Relaxed structures from a DFT study of P on C's site at the C core of the basal 90° Shockley partial in SiC (P63mc)

They can include metastable forms and reference structures, such as a clean host or a free molecule. Learned potentials proposed many of the starting structures, and made any amorphous part.

The defect in the dipole's cell (C447PSi448, charge -1), relaxed in r2SCAN:
896
Lattice="19.5527 -20.1928 -1.5565 17.7566 20.1928 1.5522 0 0 12.3107" pbc="T T T"
Si 8.851 -2.366 -0.085
C 17.577 -17.965 -0.01
Si 19.37 -17.343 -0.004
C 19.454 -15.449 -0.006
Si 15.939 -14.794 -0.009
Si 21.245 -14.827 -0.006
C 15.969 -12.904 -0.01
C 21.283 -12.922 -0.01
Si 14.205 -12.273 -0.012
Si 19.513 -12.289 -0.01
Si 24.854 -12.314 -0.016
C 14.203 -10.4 -0.014
C 19.52 -10.396 -0.012
C 24.865 -10.4 -0.013
Si 12.427 -9.788 -0.014
Si 17.741 -9.764 -0.013
Si 23.084 -9.758 -0.012
Si 28.432 -9.763 -0.015
C 12.408 -7.915 -0.019
C 17.719 -7.871 -0.015
C 23.075 -7.846 -0.012
C 28.44 -7.832 -0.009
Si 8.876 -7.351 -0.029
Si 14.165 -7.277 -0.016
Si 19.488 -7.24 -0.014
Si 24.857 -7.2 -0.01
Si 30.232 -7.206 -0.017
C 8.873 -5.507 -0.048
C 14.122 -5.4 -0.017
C 19.435 -5.35 -0.015
C 24.828 -5.287 -0.006
C 30.257 -5.289 -0.021
Si 10.617 -4.867 -0.016
Si 5.405 -4.811 -0.008
Si 15.865 -4.741 -0.017
Si 21.2 -4.707 -0.015
Si 32.078 -4.689 -0.01
Si 26.617 -4.62 0.029
C 10.589 -3.028 -0.014
C 5.484 -2.928 0.001
C 15.759 -2.849 -0.017
C 21.087 -2.811 -0.019
C 32.159 -2.783 -0.014
Si 3.786 -2.236 0.024
Si 13.963 -2.242 -0.017
Si 19.266 -2.197 -0.016
Si 24.643 -2.117 0.007
Si 30.372 -2.108 -0.028
C 13.759 -0.353 -0.008
C 19.064 -0.311 -0.014
C 36.004 -0.304 -0.001
C 26.563 -2.685 0.089
C 4.042 -0.349 0.086
Si 5.961 0.214 0.138
Si 11.963 0.298 0.12
Si 27.172 0.537 0.368
Si 9.28 0.202 1.323
C 8.032 -3.084 1.444
Si 25.082 0.534 1.398
C 20.228 -17.98 1.54
C 22.119 -15.467 1.536
C 16.806 -15.432 1.529
Si 23.922 -14.857 1.53
Si 18.585 -14.808 1.531
C 13.326 -12.882 1.528
C 18.622 -12.912 1.529
C 23.953 -12.941 1.526
Si 16.856 -12.28 1.527
Si 22.179 -12.298 1.528
C 11.548 -10.411 1.526
C 16.858 -10.396 1.525
C 22.19 -10.395 1.527
C 27.538 -10.408 1.524
Si 9.771 -9.808 1.525
Si 15.082 -9.773 1.525
Si 20.408 -9.763 1.527
Si 25.759 -9.756 1.526
C 9.76 -7.946 1.516
C 15.06 -7.89 1.521
C 20.39 -7.862 1.525
C 25.76 -7.833 1.528
Si 11.522 -7.319 1.523
Si 16.82 -7.253 1.523
Si 22.166 -7.227 1.526
Si 27.547 -7.189 1.534
C 6.238 -5.474 1.531
C 11.497 -5.458 1.523
C 16.768 -5.367 1.521
C 22.118 -5.332 1.526
C 27.555 -5.269 1.545
Si 8.011 -4.902 1.491
Si 13.226 -4.776 1.519
Si 18.523 -4.724 1.522
Si 23.891 -4.677 1.53
Si 29.382 -4.656 1.532
C 13.143 -2.884 1.522
C 18.409 -2.831 1.521
C 23.777 -2.783 1.531
C 29.452 -2.759 1.533
Si 11.358 -2.289 1.511
Si 16.602 -2.213 1.523
Si 21.94 -2.176 1.525
Si 33.113 -2.173 1.529
C 16.391 -0.327 1.536
C 21.7 -0.293 1.521
C 33.355 -0.28 1.502
Si 19.901 0.329 1.527
Si 35.158 0.336 1.528
Si 29.925 0.394 1.524
C 8.958 2.111 1.471
C 14.387 2.184 1.534
C 19.732 2.221 1.53
C 24.914 2.385 1.547
Si 10.74 2.768 1.528
Si 16.158 2.824 1.532
Si 21.474 2.865 1.532
Si 31.858 2.894 1.545
C 5.25 4.691 1.545
C 10.688 4.671 1.533
C 16.073 4.716 1.534
C 21.4 4.749 1.54
C 31.921 4.78 1.544
Si 7.059 5.301 1.518
Si 12.47 5.32 1.533
Si 17.842 5.357 1.536
Si 23.15 5.403 1.548
Si 28.427 5.458 1.548
C 7.078 7.228 1.531
C 12.445 7.231 1.537
C 17.8 7.252 1.54
C 23.12 7.28 1.547
C 28.426 7.321 1.543
Si 10.654 7.853 1.536
Si 16.015 7.873 1.54
Si 21.343 7.886 1.543
Si 26.651 7.915 1.548
C 10.657 9.773 1.541
C 16.007 9.767 1.543
C 21.327 9.762 1.543
C 26.642 9.774 1.54
Si 14.229 10.404 1.543
Si 19.557 10.397 1.544
Si 24.865 10.381 1.542
C 24.86 12.245 1.541
C 14.249 12.31 1.547
C 19.568 12.286 1.547
Si 16.038 12.931 1.548
Si 21.344 12.899 1.547
C 2.879 -2.874 1.554
Si 6.358 -2.367 1.563
Si 27.66 -2.094 1.606
C 11.107 -0.403 1.6
C 1.334 -0.318 1.56
Si 3.148 0.297 1.578
Si 14.564 0.289 1.555
C 3.35 2.191 1.563
C 30.083 2.288 1.558
Si 5.186 2.782 1.558
Si 26.665 2.99 1.599
C 26.667 4.845 1.572
C 16.091 14.824 1.552
C 21.383 14.778 1.551
Si 17.888 15.45 1.555
C 17.997 17.345 1.562
Si 16.252 17.995 1.557
C 28.155 -0.24 1.736
C 6.71 -0.539 1.826
C 8.237 -0.544 2.615
C 8.873 -5.5 3.042
Si 10.606 -4.831 3.048
Si 8.782 -2.367 2.95
Si 24.685 -2.121 3.039
C 24.417 -0.239 2.994
C 30.817 -0.249 3.015
Si 22.562 0.359 3.039
Si 7.938 2.721 3.003
C 7.951 4.647 3.043
C 17.571 -17.964 3.069
Si 19.365 -17.341 3.075
C 19.451 -15.447 3.071
Si 15.95 -14.781 3.069
Si 21.242 -14.824 3.072
C 15.977 -12.896 3.068
C 21.281 -12.92 3.068
Si 14.208 -12.276 3.068
Si 19.511 -12.288 3.068
Si 24.854 -12.314 3.063
C 14.205 -10.403 3.065
C 19.519 -10.395 3.066
C 24.866 -10.4 3.065
Si 12.43 -9.793 3.063
Si 17.74 -9.765 3.064
Si 23.084 -9.758 3.066
Si 28.431 -9.761 3.065
C 12.414 -7.925 3.056
C 17.718 -7.872 3.062
C 23.075 -7.846 3.065
C 28.44 -7.831 3.074
Si 8.88 -7.349 3.057
Si 14.168 -7.278 3.057
Si 19.487 -7.241 3.063
Si 24.857 -7.201 3.067
Si 30.232 -7.206 3.075
C 14.126 -5.401 3.053
C 19.433 -5.352 3.062
C 24.831 -5.291 3.066
C 30.259 -5.289 3.084
Si 5.398 -4.823 3.08
Si 15.867 -4.742 3.059
Si 21.198 -4.709 3.063
Si 32.084 -4.697 3.075
Si 26.621 -4.622 3.074
C 5.473 -2.95 3.103
C 10.559 -2.941 3.052
C 15.763 -2.849 3.061
C 21.081 -2.816 3.061
C 32.178 -2.802 3.08
C 26.572 -2.69 3.076
Si 3.772 -2.25 3.098
Si 13.966 -2.241 3.065
Si 19.263 -2.198 3.06
Si 30.41 -2.112 3.07
C 3.951 -0.352 3.13
C 13.699 -0.359 3.114
C 19.054 -0.314 3.056
C 35.992 -0.302 3.079
Si 0.497 0.32 3.1
Si 17.253 0.313 3.062
Si 32.56 0.361 3.053
C 6.062 2.128 3.093
C 11.665 2.127 3.085
C 17.079 2.207 3.065
C 22.361 2.246 3.073
C 32.709 2.255 3.078
C 27.528 2.376 3.146
Si 2.488 2.827 3.102
Si 13.454 2.785 3.077
Si 18.831 2.845 3.067
Si 24.075 2.929 3.096
Si 34.484 2.871 3.079
Si 29.278 2.999 3.093
C 13.38 4.686 3.072
C 18.746 4.732 3.074
C 24.034 4.799 3.098
C 29.301 4.85 3.083
Si 9.756 5.283 3.066
Si 15.159 5.338 3.074
Si 20.504 5.374 3.078
Si 25.785 5.444 3.106
Si 31.071 5.437 3.082
C 9.757 7.213 3.075
C 15.124 7.242 3.078
C 20.465 7.262 3.081
C 25.771 7.309 3.091
Si 7.977 7.862 3.073
Si 13.333 7.863 3.078
Si 18.685 7.879 3.079
Si 23.994 7.902 3.086
Si 29.31 7.919 3.082
C 13.332 9.77 3.082
C 18.671 9.765 3.082
C 23.981 9.766 3.082
Si 11.552 10.42 3.08
Si 16.898 10.401 3.082
Si 22.208 10.387 3.083
C 11.566 12.344 3.085
C 16.916 12.298 3.086
C 22.209 12.263 3.085
Si 18.697 12.919 3.087
Si 23.981 12.86 3.081
Si 13.364 12.952 3.084
C 18.747 14.806 3.092
C 13.407 14.852 3.087
Si 20.534 15.427 3.093
Si 15.218 15.468 3.09
C 15.322 17.366 3.092
Si 18.906 17.979 3.103
Si 5.748 0.232 3.19
Si 11.801 0.223 3.174
Si 27.876 0.564 3.441
Si 8.306 0.202 4.365
C 8.043 -3.02 4.536
Si 29.969 0.54 4.472
C 8.79 2.079 4.534
C 20.224 -17.978 4.613
Si 22.034 -17.36 4.621
C 22.117 -15.463 4.611
C 16.804 -15.434 4.608
Si 23.919 -14.851 4.606
Si 18.584 -14.81 4.611
C 13.323 -12.89 4.607
C 18.622 -12.913 4.608
C 23.952 -12.938 4.602
Si 16.857 -12.28 4.607
Si 22.178 -12.297 4.606
C 11.55 -10.414 4.602
C 16.859 -10.396 4.605
C 22.19 -10.395 4.605
C 27.537 -10.409 4.602
Si 9.772 -9.813 4.602
Si 15.083 -9.772 4.602
Si 20.408 -9.761 4.604
Si 25.759 -9.756 4.604
C 9.765 -7.954 4.592
C 15.06 -7.889 4.598
C 20.392 -7.86 4.602
C 25.759 -7.831 4.607
Si 11.525 -7.324 4.588
Si 16.821 -7.254 4.6
Si 22.169 -7.224 4.604
Si 27.542 -7.18 4.613
C 6.249 -5.471 4.611
C 11.503 -5.461 4.578
C 16.77 -5.369 4.598
C 22.125 -5.326 4.602
C 27.533 -5.245 4.624
Si 8.013 -4.875 4.575
Si 13.241 -4.794 4.594
Si 18.524 -4.725 4.6
Si 23.903 -4.67 4.602
Si 29.337 -4.605 4.609
C 2.875 -2.869 4.636
C 13.175 -2.914 4.597
C 18.414 -2.833 4.599
C 23.812 -2.768 4.593
C 29.335 -2.631 4.605
Si 11.4 -2.364 4.612
Si 6.361 -2.304 4.638
Si 16.612 -2.214 4.597
Si 21.953 -2.174 4.593
Si 33.123 -2.174 4.611
C 1.343 -0.318 4.65
C 16.422 -0.328 4.598
C 21.705 -0.294 4.567
C 33.354 -0.282 4.608
Si 14.61 0.291 4.604
Si 19.907 0.328 4.582
Si 35.152 0.337 4.62
Si 25.122 0.385 4.595
C 3.361 2.188 4.648
C 14.411 2.185 4.602
C 19.73 2.221 4.602
C 24.961 2.283 4.628
C 30.141 2.39 4.621
Si 10.681 2.685 4.598
Si 5.201 2.778 4.647
Si 16.171 2.828 4.604
Si 21.469 2.865 4.608
Si 31.892 2.937 4.619
C 10.655 4.625 4.608
C 5.254 4.687 4.628
C 16.079 4.718 4.61
C 21.399 4.75 4.616
C 26.665 4.832 4.648
C 31.941 4.809 4.62
Si 7.063 5.293 4.601
Si 12.453 5.298 4.609
Si 17.845 5.359 4.613
Si 23.144 5.415 4.624
Si 28.427 5.447 4.631
C 7.079 7.223 4.61
C 12.436 7.22 4.614
C 17.802 7.253 4.617
C 23.116 7.288 4.624
C 28.427 7.314 4.623
Si 10.652 7.857 4.613
Si 16.016 7.873 4.616
Si 21.341 7.889 4.621
Si 26.652 7.913 4.627
C 10.657 9.776 4.618
C 16.007 9.768 4.619
C 21.326 9.764 4.622
C 26.643 9.771 4.618
Si 14.229 10.407 4.619
Si 19.556 10.396 4.622
Si 24.866 10.381 4.62
C 24.862 12.247 4.619
C 14.248 12.313 4.623
C 19.566 12.284 4.625
Si 16.038 12.932 4.625
Si 21.341 12.895 4.625
C 16.09 14.825 4.628
C 21.378 14.773 4.632
Si 17.887 15.451 4.632
C 17.994 17.348 4.639
Si 16.247 17.995 4.634
Si 27.38 -2.066 4.671
C 6.556 -0.407 4.745
Si 3.165 0.296 4.682
Si 26.671 2.972 4.673
C 11.009 -0.535 4.808
C 26.896 -0.234 4.797
C 9.473 -0.559 5.553
Si 8.966 -2.39 5.998
C 17.576 -17.965 6.146
Si 15.94 -14.795 6.146
C 15.97 -12.905 6.145
C 21.283 -12.921 6.147
Si 14.207 -12.275 6.144
Si 19.512 -12.288 6.146
Si 24.854 -12.314 6.141
C 14.205 -10.402 6.141
C 19.52 -10.395 6.143
C 24.865 -10.4 6.143
Si 12.429 -9.793 6.14
Si 17.741 -9.764 6.142
Si 23.083 -9.758 6.144
Si 28.432 -9.762 6.141
C 12.412 -7.922 6.132
C 17.719 -7.872 6.139
C 23.075 -7.846 6.143
C 28.44 -7.831 6.147
Si 8.88 -7.358 6.128
Si 14.169 -7.281 6.137
Si 19.488 -7.241 6.141
Si 24.857 -7.2 6.145
Si 30.232 -7.206 6.139
C 8.886 -5.513 6.105
C 14.129 -5.405 6.136
C 19.436 -5.351 6.139
C 24.828 -5.287 6.149
C 30.257 -5.288 6.135
Si 10.639 -4.891 6.133
Si 5.4 -4.815 6.147
Si 15.873 -4.746 6.137
Si 21.202 -4.707 6.139
Si 32.078 -4.689 6.145
C 10.651 -3.062 6.136
C 15.779 -2.855 6.138
C 21.091 -2.812 6.134
C 32.158 -2.783 6.141
Si 13.993 -2.249 6.135
Si 19.273 -2.198 6.134
Si 30.372 -2.108 6.127
C 13.812 -0.36 6.142
C 19.083 -0.312 6.129
C 24.237 -0.263 6.098
C 30.638 -0.216 6.079
Si 17.278 0.315 6.13
Si 22.495 0.349 6.12
Si 32.493 0.371 6.126
C 11.704 2.126 6.122
C 17.086 2.208 6.141
C 22.35 2.245 6.144
Si 7.957 2.717 6.119
Si 13.478 2.8 6.133
Si 18.837 2.844 6.144
C 7.959 4.645 6.139
C 13.389 4.695 6.146
Si 9.759 5.287 6.143
Si 15.166 5.343 6.148
Si 19.369 -17.343 6.153
C 19.454 -15.449 6.15
Si 21.244 -14.826 6.151
Si 26.617 -4.62 6.185
C 5.473 -2.934 6.158
C 26.564 -2.685 6.244
Si 3.776 -2.24 6.181
Si 24.643 -2.118 6.162
C 4.028 -0.347 6.243
C 35.998 -0.303 6.153
Si 12.006 0.229 6.163
Si 0.485 0.322 6.173
C 6.095 2.14 6.206
C 32.697 2.257 6.157
C 27.516 2.353 6.225
Si 24.069 2.933 6.15
Si 29.269 2.946 6.175
Si 34.48 2.868 6.161
C 18.749 4.732 6.151
C 24.031 4.801 6.156
C 29.294 4.819 6.169
Si 20.506 5.374 6.156
Si 25.784 5.441 6.18
Si 31.064 5.425 6.16
C 9.758 7.216 6.15
C 15.127 7.245 6.154
C 20.466 7.261 6.159
C 25.77 7.307 6.167
Si 7.977 7.862 6.151
Si 13.336 7.863 6.151
Si 18.686 7.88 6.157
Si 23.994 7.901 6.163
Si 29.311 7.919 6.159
C 13.334 9.769 6.156
C 18.671 9.766 6.16
C 23.982 9.765 6.16
Si 11.554 10.415 6.158
Si 16.898 10.401 6.159
Si 22.209 10.388 6.161
C 11.572 12.333 6.163
C 16.915 12.299 6.163
C 22.212 12.265 6.163
Si 13.366 12.949 6.164
Si 18.696 12.919 6.165
Si 23.987 12.861 6.16
C 13.413 14.848 6.169
C 18.745 14.807 6.17
Si 20.531 15.429 6.172
Si 15.22 15.466 6.169
C 15.327 17.364 6.173
Si 18.902 17.98 6.184
Si 5.912 0.238 6.321
Si 27.171 0.536 6.524
Si 9.434 0.198 7.404
C 8.059 -3.036 7.539
Si 8.021 -4.881 7.624
Si 25.081 0.533 7.554
C 8.989 2.093 7.593
C 20.227 -17.981 7.695
C 22.119 -15.467 7.693
C 16.806 -15.432 7.685
Si 23.922 -14.857 7.688
Si 18.585 -14.809 7.687
C 13.326 -12.883 7.683
C 18.623 -12.912 7.684
C 23.953 -12.941 7.683
Si 16.857 -12.281 7.683
Si 22.179 -12.298 7.685
C 11.549 -10.412 7.682
C 16.859 -10.397 7.681
C 22.19 -10.395 7.683
C 27.539 -10.41 7.68
Si 9.771 -9.811 7.681
Si 15.083 -9.775 7.68
Si 20.408 -9.763 7.682
Si 25.76 -9.757 7.682
C 9.763 -7.95 7.672
C 15.061 -7.892 7.677
C 20.39 -7.862 7.681
C 25.761 -7.833 7.684
Si 11.529 -7.333 7.676
Si 16.822 -7.255 7.678
Si 22.166 -7.227 7.682
Si 27.547 -7.189 7.69
C 6.248 -5.464 7.681
C 11.512 -5.48 7.672
C 16.773 -5.371 7.676
C 22.118 -5.332 7.681
C 27.555 -5.269 7.701
Si 13.24 -4.787 7.674
Si 18.528 -4.726 7.677
Si 23.891 -4.678 7.685
Si 29.382 -4.656 7.688
C 2.872 -2.875 7.707
C 13.177 -2.897 7.676
C 18.422 -2.834 7.675
C 23.777 -2.783 7.686
C 29.452 -2.759 7.689
Si 6.363 -2.358 7.699
Si 11.405 -2.314 7.662
Si 16.624 -2.215 7.674
Si 21.941 -2.176 7.68
Si 33.112 -2.173 7.685
C 11.215 -0.424 7.673
C 1.321 -0.317 7.71
C 16.455 -0.328 7.667
C 21.701 -0.294 7.677
C 33.354 -0.28 7.658
Si 3.127 0.301 7.73
Si 14.661 0.298 7.666
Si 19.903 0.328 7.682
Si 35.155 0.336 7.684
Si 29.925 0.394 7.68
C 3.346 2.195 7.716
C 14.415 2.192 7.673
C 19.732 2.221 7.686
C 30.083 2.288 7.714
C 24.913 2.384 7.703
Si 5.181 2.797 7.716
Si 10.773 2.772 7.654
Si 16.175 2.833 7.679
Si 21.474 2.865 7.688
Si 31.858 2.894 7.701
C 5.247 4.699 7.701
C 10.694 4.673 7.676
C 16.081 4.723 7.687
C 21.401 4.749 7.696
C 26.667 4.845 7.728
C 31.921 4.78 7.7
Si 7.06 5.299 7.678
Si 12.476 5.325 7.685
Si 17.847 5.361 7.69
Si 23.15 5.402 7.704
Si 28.427 5.457 7.703
C 7.078 7.227 7.688
C 12.447 7.235 7.691
C 17.803 7.255 7.695
C 23.12 7.28 7.702
C 28.427 7.321 7.698
Si 10.655 7.855 7.692
Si 16.017 7.876 7.693
Si 21.343 7.887 7.699
Si 26.651 7.913 7.704
C 10.657 9.775 7.697
C 16.008 9.769 7.697
C 21.327 9.763 7.699
C 26.642 9.771 7.696
Si 14.229 10.404 7.698
Si 19.557 10.396 7.699
Si 24.866 10.38 7.698
C 24.863 12.244 7.697
C 14.248 12.311 7.702
C 19.567 12.285 7.703
Si 16.037 12.931 7.703
Si 21.343 12.897 7.702
C 16.089 14.824 7.708
C 21.38 14.776 7.707
Si 17.885 15.45 7.71
C 17.992 17.345 7.718
Si 16.248 17.995 7.712
Si 27.66 -2.094 7.761
Si 26.664 2.99 7.755
C 6.738 -0.527 7.924
C 28.155 -0.24 7.892
C 8.287 -0.536 8.665
Si 8.803 -2.363 9.082
Si 12.082 0.292 9.112
C 17.572 -17.964 9.225
Si 19.366 -17.343 9.231
C 19.451 -15.448 9.227
Si 15.95 -14.781 9.224
Si 21.243 -14.825 9.228
C 15.977 -12.896 9.223
C 21.281 -12.921 9.224
Si 14.208 -12.276 9.224
Si 19.511 -12.289 9.224
Si 24.857 -12.317 9.218
C 14.206 -10.403 9.221
C 19.519 -10.396 9.222
C 24.867 -10.402 9.221
Si 12.43 -9.793 9.221
Si 17.741 -9.766 9.221
Si 23.085 -9.759 9.221
Si 28.432 -9.762 9.221
C 12.415 -7.926 9.216
C 17.718 -7.873 9.219
C 23.075 -7.847 9.221
C 28.44 -7.831 9.229
Si 8.875 -7.346 9.207
Si 14.17 -7.282 9.214
Si 19.487 -7.242 9.22
Si 24.858 -7.202 9.222
Si 30.232 -7.206 9.231
C 8.867 -5.494 9.184
C 14.133 -5.405 9.21
C 19.434 -5.352 9.219
C 24.831 -5.291 9.222
C 30.259 -5.289 9.24
Si 10.607 -4.859 9.183
Si 5.401 -4.818 9.23
Si 15.875 -4.744 9.215
Si 21.199 -4.709 9.22
Si 32.084 -4.697 9.231
Si 26.62 -4.622 9.229
C 10.562 -2.992 9.158
C 5.477 -2.947 9.238
C 15.782 -2.853 9.214
C 21.083 -2.817 9.218
C 32.178 -2.802 9.236
C 26.571 -2.689 9.232
Si 3.773 -2.247 9.242
Si 13.998 -2.239 9.209
Si 19.266 -2.199 9.218
Si 24.684 -2.121 9.195
Si 30.41 -2.112 9.226
C 13.859 -0.35 9.196
C 19.059 -0.315 9.216
C 35.991 -0.302 9.236
C 24.414 -0.239 9.151
C 30.817 -0.249 9.171
Si 17.262 0.314 9.22
Si 22.559 0.359 9.197
Si 32.56 0.361 9.21
C 6.066 2.131 9.231
C 11.727 2.171 9.185
C 17.08 2.208 9.222
C 22.359 2.245 9.23
C 32.709 2.255 9.234
Si 7.953 2.689 9.158
Si 13.49 2.821 9.215
Si 18.832 2.845 9.223
Si 34.484 2.871 9.236
Si 29.278 2.999 9.248
C 7.961 4.629 9.193
C 13.4 4.709 9.224
C 18.748 4.732 9.229
C 29.301 4.85 9.238
Si 9.763 5.274 9.219
Si 15.172 5.351 9.229
Si 20.505 5.374 9.233
Si 31.071 5.436 9.238
C 9.76 7.208 9.229
C 15.13 7.251 9.233
C 20.466 7.262 9.236
C 25.77 7.308 9.247
Si 7.979 7.859 9.229
Si 13.336 7.865 9.233
Si 18.686 7.881 9.235
Si 23.994 7.902 9.241
Si 29.311 7.918 9.238
C 13.332 9.771 9.237
C 18.672 9.766 9.237
C 23.981 9.766 9.237
Si 11.552 10.42 9.236
Si 16.898 10.402 9.237
Si 22.209 10.389 9.238
C 11.566 12.344 9.24
C 16.915 12.299 9.241
C 22.212 12.266 9.24
Si 18.696 12.918 9.242
Si 23.986 12.865 9.235
Si 13.364 12.952 9.24
C 18.745 14.806 9.247
C 13.407 14.852 9.242
Si 20.531 15.426 9.248
Si 15.217 15.468 9.246
C 15.321 17.366 9.249
C 3.939 -0.351 9.259
Si 5.737 0.239 9.296
Si 0.496 0.32 9.257
C 27.528 2.376 9.302
Si 2.488 2.826 9.259
Si 24.074 2.928 9.252
C 24.033 4.799 9.254
Si 25.785 5.443 9.262
Si 18.9 17.979 9.257
Si 27.876 0.564 9.597
Si 8.342 0.163 10.552
Si 29.968 0.541 10.628
C 9.761 -7.947 10.745
Si 11.522 -7.317 10.747
C 11.496 -5.451 10.737
Si 8.012 -4.859 10.723
Si 13.242 -4.795 10.746
C 8.043 -3.005 10.672
C 13.173 -2.911 10.74
C 23.811 -2.767 10.749
Si 11.375 -2.458 10.731
P 10.826 -0.364 10.702
C 21.7 -0.294 10.727
Si 19.899 0.328 10.746
C 8.803 2.066 10.699
Si 10.697 2.663 10.736
C 20.228 -17.979 10.769
C 22.119 -15.467 10.766
C 16.804 -15.434 10.764
Si 23.923 -14.857 10.761
Si 18.584 -14.81 10.766
C 13.323 -12.889 10.762
C 18.622 -12.913 10.763
C 23.954 -12.942 10.757
Si 16.857 -12.28 10.763
Si 22.18 -12.299 10.761
C 11.548 -10.411 10.759
C 16.858 -10.396 10.761
C 22.19 -10.396 10.76
C 27.538 -10.411 10.756
Si 9.771 -9.808 10.757
Si 15.083 -9.772 10.759
Si 20.409 -9.762 10.76
Si 25.76 -9.757 10.759
C 15.06 -7.888 10.756
C 20.392 -7.86 10.759
C 25.759 -7.831 10.762
Si 16.821 -7.253 10.757
Si 22.169 -7.224 10.76
Si 27.542 -7.18 10.768
C 6.249 -5.465 10.762
C 16.769 -5.368 10.757
C 22.125 -5.326 10.759
C 27.532 -5.245 10.779
Si 18.524 -4.725 10.757
Si 23.903 -4.67 10.758
Si 29.337 -4.606 10.764
C 2.883 -2.867 10.787
C 18.412 -2.832 10.758
C 29.334 -2.631 10.761
Si 6.357 -2.285 10.77
Si 16.61 -2.212 10.758
Si 21.951 -2.174 10.751
Si 33.124 -2.174 10.767
Si 27.38 -2.066 10.827
C 6.503 -0.403 10.809
C 1.349 -0.318 10.803
C 16.42 -0.326 10.765
C 33.355 -0.282 10.765
Si 3.179 0.29 10.833
Si 14.611 0.301 10.764
Si 35.155 0.337 10.777
Si 25.122 0.385 10.751
C 3.367 2.184 10.8
C 14.406 2.195 10.761
C 19.726 2.221 10.762
C 24.961 2.283 10.784
C 30.141 2.391 10.777
Si 5.21 2.766 10.799
Si 16.169 2.83 10.763
Si 21.467 2.865 10.766
Si 31.892 2.937 10.774
Si 26.671 2.972 10.829
C 10.666 4.616 10.755
C 5.258 4.68 10.782
C 16.081 4.721 10.766
C 21.397 4.75 10.772
C 26.665 4.832 10.804
C 31.941 4.809 10.775
Si 7.069 5.282 10.753
Si 12.459 5.301 10.762
Si 17.847 5.36 10.769
Si 23.143 5.415 10.78
Si 28.427 5.447 10.787
C 7.081 7.217 10.764
C 12.439 7.222 10.769
C 17.804 7.255 10.773
C 23.116 7.288 10.779
C 28.426 7.314 10.779
Si 10.653 7.854 10.768
Si 16.018 7.877 10.772
Si 21.341 7.89 10.776
Si 26.651 7.913 10.783
C 10.657 9.774 10.773
C 16.008 9.77 10.776
C 21.326 9.765 10.777
C 26.642 9.771 10.774
Si 14.229 10.407 10.775
Si 19.556 10.397 10.777
Si 24.865 10.382 10.775
C 24.861 12.248 10.773
C 14.248 12.314 10.779
C 19.567 12.285 10.78
Si 16.038 12.932 10.78
Si 21.342 12.897 10.78
C 16.09 14.825 10.784
C 21.38 14.775 10.784
Si 17.887 15.451 10.787
C 17.994 17.348 10.795
Si 16.247 17.995 10.79
C 26.896 -0.234 10.952
C 8.84 -0.584 12.114
C 30.639 -0.216 12.235
C 24.237 -0.263 12.254
Si 0.496 0.32 12.329
Si 17.249 0.314 12.305
Si 22.494 0.35 12.277
Si 32.494 0.371 12.282
C 11.699 2.173 12.312
C 17.075 2.207 12.304
C 22.35 2.245 12.3
C 32.697 2.257 12.312
Si 7.958 2.704 12.277
Si 2.488 2.828 12.331
Si 13.472 2.814 12.298
Si 18.83 2.842 12.304
Si 24.069 2.933 12.305
Si 29.27 2.947 12.331
Si 34.481 2.868 12.317
C 7.962 4.64 12.293
C 13.392 4.704 12.302
C 18.746 4.73 12.309
C 24.031 4.801 12.312
C 29.294 4.819 12.324
Si 9.763 5.275 12.296
Si 15.166 5.346 12.304
Si 20.505 5.373 12.312
Si 25.784 5.441 12.335
Si 31.064 5.426 12.316
C 9.761 7.21 12.305
C 15.128 7.247 12.309
C 20.465 7.261 12.314
C 25.77 7.307 12.323
Si 7.979 7.857 12.304
Si 13.336 7.862 12.308
Si 18.685 7.88 12.313
Si 23.994 7.901 12.319
Si 29.31 7.92 12.315
C 13.334 9.768 12.312
C 18.671 9.766 12.316
C 23.981 9.766 12.315
Si 11.554 10.414 12.313
Si 16.898 10.402 12.316
Si 22.21 10.389 12.316
C 11.572 12.333 12.318
C 16.915 12.299 12.319
C 22.212 12.267 12.318
Si 13.367 12.949 12.32
Si 18.697 12.92 12.32
Si 23.987 12.866 12.314
C 13.413 14.848 12.324
C 18.748 14.808 12.325
Si 20.535 15.431 12.327
Si 15.221 15.466 12.325
C 15.328 17.364 12.329
Si 18.908 17.98 12.338
C 6.104 2.126 12.359
C 27.517 2.353 12.38
